r2SCAN+rVV10 gives the reaction O-Mn(C5H5)* + H2 → O-MnH* + CpH (co-reactant's ligand exchange; following O-H* + MnCp2 → O-Mn(C5H5)* + CpH; the grafted Mn is bonded to one O and one OH of the surface) on silanol-terminated SiO2(101) in the α-cristobalite structure, α_OH = 4.9 OH/nm² (single silanols only) (1.63 nm² surface cell) (remark: the reference surface isn't in its lowest form; the reference surface relaxed to a lower form) a ΔE_ZPE of the intrinsic activation barrier (adsorbed state → TS) of -0.01 eV, a zero-point correction to E_TS, with the separated reactants as the zero of energy of 0.06 eV and a zero-point vibrational contribution to ΔE_ads in the pre-reaction state of 0.07 eV.